DFT results

crystal & symmetry & case & theory & remark & result \\
\hline
Ba2Pd6GaAs & R-3m & - & r²SCAN & doubtful: the average over energy may be far from the value at the Fermi level itself, and can even change the other way & density of states within about 0.4 eV of the Fermi level 0.325 states/eV per atom \\
Zr3MgN & Cmcm & v_Zr^0 (15-fold site), simulation box of 30 atoms & r²SCAN & - & density of states within about 0.4 eV of the Fermi level 0.652 states/eV per atom \\
FeSc2S4 & I41/amd & - & r²SCAN & doubtful: the average over energy may be far from the value at the Fermi level itself, and can even change the other way & density of states within about 0.4 eV of the Fermi level 0.175 states/eV per atom; spin polarisation near the Fermi level -98.38 % \\
HfNb2VN4 & P3m1 & neutral Nb vacancy (site 1 of 2), 32-atom cell & GGA-PBEsol & - & density of states within about 0.4 eV of the Fermi level 0.381 states/eV per atom \\
V7Nb7Ta7C12P2 & P1 & intermediate defect pair & DFT-LDA & - & density of states within about 0.4 eV of the Fermi level 0.539 states/eV per atom \\
AlV2C MAX phase & - & - & OFR2 & - & density of states within about 0.4 eV of the Fermi level 0.551 states/eV per atom \\
SnGa7Ba2 & P-4m2 & v_Ba^0, simulation box of 30 atoms & HSE & doubtful & density of states within about 0.4 eV of the Fermi level 0.280 states/eV per atom \\
A15 Mo3Si & Pm-3n & In_Si, In doping level: 25% & r²SCAN & - & density of states within about 0.4 eV of the Fermi level 0.466 states/eV per atom \\
Mo13W3 & Amm2 & Mo_W^0 (next to 7 Mo and 1 W), simulation box of 32 atoms & r2SCAN+SOC & - & density of states within about 0.4 eV of the Fermi level 0.590 states/eV per atom \\
Pb2Mn & I4/mcm & - & r²SCAN & not the ground state & density of states within about 0.4 eV of the Fermi level 0.613 states/eV per atom; spin polarisation near the Fermi level -36.81 %; largest spin moment on one atom 3.839 μB \\
Mo3NbC2N2 & P-6m2 & - & r²SCAN & - & density of states within about 0.4 eV of the Fermi level 0.252 states/eV per atom \\
Pt8Ti & I4/mmm & Au_Pt (next to 11 Pt and 1 Ti), Au doping level: 12.5% & r2SCAN+SOC & - & density of states within about 0.4 eV of the Fermi level 0.788 states/eV per atom \\
Al5CoNb & P4/mmm & v_Al^0 (12-fold site), simulation box of 28 atoms & r2SCAN+rVV10 & - & density of states within about 0.4 eV of the Fermi level 0.376 states/eV per atom \\
AlCoTi2 & Cm & vanadium dopant on a Ti site (3-fold site), sublattice concentration 1/18 & GGA-PBEsol & - & density of states within about 0.4 eV of the Fermi level 1.038 states/eV per atom; spin polarisation near the Fermi level -0.92 % \\
Pt2Si3 & P63/mmc & Rh substituting for Si (6-fold site), 1 in 18 & HSEsol & - & density of states within about 0.4 eV of the Fermi level 0.249 states/eV per atom \\
In2Ca2SrGe & Cmcm & - & r2SCAN+D3(BJ) & - & density of states within about 0.4 eV of the Fermi level 0.410 states/eV per atom \\
A15 V3Ge & Pm-3n & Sn substituting for Ge, 1 in 8 & DFT-LDA & - & density of states within about 0.4 eV of the Fermi level 1.283 states/eV per atom \\
La3CSb & Pm-3m & - & r2SCAN-L & - & density of states within about 0.4 eV of the Fermi level 0.726 states/eV per atom \\
Cr4GeSe8 & F-43m & Se_i^0, simulation box of 26 atoms & r²SCAN & - & density of states within about 0.4 eV of the Fermi level 0.178 states/eV per atom; spin polarisation near the Fermi level 39.03 %; net spin moment of the cell 22.17 μB; largest spin moment on one atom 3.002 μB \\
InAuMg & F-43m & Sn_In, sublattice concentration 1/16 & optB88-vdW & doubtful & density of states within about 0.4 eV of the Fermi level 0.431 states/eV per atom \\
Sn3Cu2Au & P-3m1 & O_i^0, simulation box of 36 atoms & r2SCAN+D3(BJ)-ATM & - & density of states within about 0.4 eV of the Fermi level 0.322 states/eV per atom \\
AlNiIrZr & F-43m & Tl_Al, sublattice concentration 1/8 & rMS-RPBEl & - & density of states within about 0.4 eV of the Fermi level 0.657 states/eV per atom \\
Sb2AsS2 & C2/m & Ga_As, sublattice concentration 1/6 & rVV10 & - & density of states within about 0.4 eV of the Fermi level 0.058 states/eV per atom \\
RuLa3 & Pnma & Zr_La (site 1 of 2), Zr doping level: 4.17% & AM05 & - & density of states within about 0.4 eV of the Fermi level 1.175 states/eV per atom \\
1T-PdTe2 & - & I_Te, I doping level: 5.56% & HSE & - & density of states within about 0.4 eV of the Fermi level 0.393 states/eV per atom \\
FePt5 & P-62m & Ni substituting for Fe, 1 in 6 & r2SCAN+rVV10 & - & density of states within about 0.4 eV of the Fermi level 0.916 states/eV per atom; spin polarisation near the Fermi level -22.08 %; net spin moment of the cell 30.08 μB; largest spin moment on one atom 3.552 μB \\
AlPtHf & P-62m & Pd_Pt (next to 3 Al and 6 Hf), sublattice concentration 1/9 & HSE & - & density of states within about 0.4 eV of the Fermi level 0.220 states/eV per atom \\
ZnAuZrSc & P4mm & - & HSE12s & - & density of states within about 0.4 eV of the Fermi level 0.695 states/eV per atom \\
CuZr4Mg & P4/mmm & - & GGA-PBEsol & - & density of states within about 0.4 eV of the Fermi level 0.844 states/eV per atom \\
Al3Ga7 & P-1 & v_Ga^0 (site 3 of 4), simulation box of 30 atoms & vdW-DF2 & doubtful & density of states within about 0.4 eV of the Fermi level 0.354 states/eV per atom \\
Al3Mg9Ba & C2/m & Zn_Mg (10-fold site), sublattice concentration 1/36 & GGA-PBEsol & - & density of states within about 0.4 eV of the Fermi level 0.419 states/eV per atom \\
Al2CuNiCo & P3m1 & - & r2SCAN-L & - & density of states within about 0.4 eV of the Fermi level 0.608 states/eV per atom \\